crystal & method & remark & result \\
\hline
Ti$_{2}$InN(0001) contact to cubic C(111) & r2SCAN+rVV10 with HSE06 band edges & this method failed a lab check: a barrier's change between two metals on one substrate & Schottky barrier height for electrons 4.19 eV; Schottky barrier height for holes 1.11 eV \\
PrCd(110) contact to SrY$_{2}$O$_{4}$(101) & r2SCAN+rVV10 with HSE06 band edges & this method failed a lab check: a barrier's change between two metals on one substrate; 4f levels left out & Schottky barrier height for electrons 1.31 eV; Schottky barrier height for holes 3.99 eV \\
Pnma Co2Si(100) on P-1 CaGe2O5(10-1) & r2SCAN+rVV10 with HSE06 band edges & this method failed a lab check: a barrier's change between two metals on one substrate & Schottky barrier height for electrons 1.83 eV; Schottky barrier height for holes 2.84 eV \\
Pd(110) contact to LiZnP(110) & r2SCAN+rVV10 with HSE06 band edges & this method failed a lab check: a barrier's change between two metals on one substrate & Schottky barrier height for electrons 1.29 eV; Schottky barrier height for holes 0.560 eV \\
Pm-3m RuAl(110) on Ia-3 La2O3(110) & r2SCAN+rVV10 with HSE06 band edges & this method failed a lab check: a barrier's change between two metals on one substrate & Schottky barrier height for electrons 2.09 eV; Schottky barrier height for holes 2.82 eV \\
Fm-3m Cu(100) on Cmcm InPO4(010) & r2SCAN+rVV10 with HSE06 band edges & this method failed a lab check: a barrier's change between two metals on one substrate & Schottky barrier height for electrons 1.51 eV; Schottky barrier height for holes 3.02 eV \\
Cu(001) on Ta2O5(100) (B-type pentoxide structure) & r2SCAN+rVV10 with HSE06 band edges & - & Schottky barrier height for electrons 0.570 eV \\
monolayer ZrNCl on 1T-TaSe2 & r2SCAN+rVV10 with HSE06 band edges & this method failed a lab check: a barrier's change between two contacts, against spectra & Schottky barrier height for electrons 0.421 eV; Schottky barrier height for holes 2.46 eV \\